Simulation summary

NiAs-type PtSb, +2% biaxial strain in the (11-20) plane | LDA (VWN) | density of states within about 0.2 eV of the Fermi energy 0.512 states/eV per atom
PtSnTh in F-43m, cubic | DFT-PBEsol | polycrystalline Poisson's ratio ν (Hill average) 0.332 | polycrystalline longitudinal elastic wave velocity vl 3.910 km s⁻¹ | isotropic aggregate VS 1.962 km s⁻¹ | elastic Debye temperature θD 222.7 K
CdCl2-type I₂Ni | vdW-DF-C09 (remark: not the ground state) | volume per atom 27.1 Å3/atom
Cd₄SSe₃ in Pm-3m, cubic | DFT (LDA) (remark: doubtful) | density of states within about 0.2 eV of the Fermi energy 0.192 states/eV per atom
NbO₈Ru₃ in Cmmm, orthorhombic | MACE-MPA-0 (machine-learned potential) | G_Hill 59.21 GPa | Hill-averaged Young's modulus 163.0 GPa
Ba₂O₉SnSrZr₂ in P3m1, trigonal, -2% biaxial strain in the (0001) plane | DFT-PBE | a-axis lattice constant 5.818 Å | lattice constant c 7.372 Å | theoretical density 6.205 g/cm3 | average nearest-neighbour interatomic distance 2.241 Å | smallest first-neighbour distance of strontium 2.898 Å | maximum distance from Sr to its first-shell neighbors 3.007 Å
C₂CaHfNi₂ in P-4m2, tetragonal, -3% biaxial strain in the (001) plane, other dimensions held | DFT (LDA) | density of states within about 0.2 eV of the Fermi energy 0.378 states/eV per atom | elastic strain energy 38.04 meV atom⁻¹ | average in-plane stress (σxx + σyy)/2 (tensile > 0) -15.98 GPa
AlC₂Cr₄Ga in P-6m2, hexagonal, +1% biaxial strain in the (0001) plane | DFT-PBE | volume per atom 11.3 Å3/atom
BaEuO₆Ti₂ in I-42m, tetragonal | DFT (LDA) | calculated energy band gap 0.00 eV
Hf3W3C5 in Cm, +1.5% biaxial strain in the (001) plane | DFT-PBE | density of states within about 0.4 eV of the Fermi energy 0.369 states/eV per atom
Ba₂ClF₃ in R3m, rhombohedral | DFT-PBEsol (remark: without LO-TO splitting) | ω_max(Γ) 299 cm-1
YTaO4 in P-4m2 | PBE0 | calculated energy band gap 4.68 eV [measured: YTaO4 (phase not stated): optical gap = 5.1 eV (absorbance spectrum)]
CMo₂N₃Ti₂ in Imm2, orthorhombic | DFT-PBEsol | a-axis lattice constant 2.867 Å | lattice parameter b 11.02 Å | lattice constant c 4.967 Å | theoretical density 7.229 g/cm3 | average nearest-neighbour interatomic distance 2.121 Å | smallest first-neighbour distance of nitrogen 2.106 Å
GeSi₂ in P-3m1, trigonal, +1.2% biaxial strain in the (0001) plane | GFN1-xTB (tight binding) | elastic strain energy 3.287 meV atom⁻¹ | average in-plane stress (σxx + σyy)/2 (tensile > 0) 1.891 GPa
GeSe₄Sn, nanosheet, +1.2% biaxial strain in its plane | PET-OMAD-S (machine-learned potential) | elastic strain energy 3.035 meV atom⁻¹ | mean in-plane stress (σxx + σyy)/2 (negative in compression) 0.994 N/m
Al3Se2S in Cm | PBE+D3(BJ) | theoretical density 3.193 g/cm3 | average nearest-neighbour interatomic distance 2.381 Å | a-axis lattice constant 16.25 Å | lattice parameter b 3.670 Å | lattice constant c 11.75 Å | β (conventional cell) 126.5 degrees